Computed values

Compound; Space group; Functional; Remark; Magnetic moment [μB per atom]
Ga3AlN4; Pmn21; DFT-r2SCAN; -; 0.00
CaInSb; Cmcm; vdW-DF-cx; -; 0.00
BDy5S4; I4/m; DFT-r2SCAN; 4f moments left out; 0.00
CaNi2PSi; I4mm; DFT-r2SCAN; -; 0.00